Formula, System, Method, Remark, Initial-state Ga 1s binding-energy shift (relative to its element's mean in the defect-free film) [eV], Initial-state Ga 1s binding-energy shift (relative to the same atom without the defect) [eV]
Ga2O3 in the amorphous state, "Ga atom (bonded to 4 O; 3.97 Å from the defect) at an O vacancy holding one H (charge +1; as H on metal; the missing O was bonded to 3 Ga; nearest metals Ga at 1.8 Å, Ga at 2.2 Å, Ga at 2.3 Å, Ga at 3.1 Å and Ga at 3.6 Å)", r2SCAN, "not checked against measurements; a learned potential made the glass; without the cell's charged background, about 0.2 eV higher per unit of positive charge; with the core hole its sign may differ", 0.41, 0.31